DFT results

Within GGA-PBEsol, tetragonal SrZn2Al2 in I4/mmm is found to have a cell volume per atom of 19.9 Å³ per atom.
orthorhombic CaB2C2 in Pnnm was studied in DFT-LDA, where its cell volume per atom equals 10.5 Å³ per atom.